DFT results

Calculations on a B-site vacancy (VB) in Ca4LaO(BO3)3 (space group Cm) with HSE06 (remark: further charges may be stable) yield a transition level above valence band (+2/+1) of 0.56 eV, a transition level below conduction band (+2/+1) of 5.50 eV, a transition level above valence band (+1/-1) of 1.97 eV, a transition level below conduction band (+1/-1) of 4.09 eV, a transition level above valence band (-1/-3) of 2.85 eV and a transition level below conduction band (-1/-3) of 3.21 eV. Calculations on a (0001) slab of CaAgAu2Ga2 (space group P-3m1) (top layer Ca, then AuGa) with r²SCAN yield a work function of 2.8 eV.